Simulation summary

Formula & Space group & Functional & Mean distance d$_{avg}$ of the 4 nearest atoms from the Li site [Å] \\
\hline
LiAl$_{2}$S$_{3}$I & Cm & DFT (r2SCAN) & 2.536 \\